{"formula": "LaIrGe2", "case": "(001) slab, thickness ≈ 9 Å, Cu substituted for the outermost Ir", "xc": "DFT-PBEsol", "mean nearest-neighbour (NN) spacing [angstrom]": 2.626, "geometric thickness (center to center of the outermost atoms) [angstrom]": 6.655, "shortest interatomic distance between a substituted site and the remainder of the film [angstrom]": 2.432}
{"formula": "WAl2", "sg": "#69", "xc": "TM", "density of electronic states g(E) within roughly 0.4 eV on either side of the Fermi level [states/eV per atom]": 0.798}
{"formula": "InVO4", "sg": "#63", "case": "Ga_V center, 1/6 substitution", "xc": "DFT-r2SCAN", "substitutional energy [eV]": 6.74}
{"formula": "MgPb7S8", "sg": "C2/m", "xc": "DFT-r2SCAN", "density [g cm⁻³]": 7.010, "mean nearest-neighbour (NN) spacing [angstrom]": 2.813, "length of lattice vector a [angstrom]": 27.20, "unit cell dimension b [angstrom]": 4.154, "unit-cell edge length c [angstrom]": 7.283, "cell angle beta (conventional cell) [deg]": 94.64}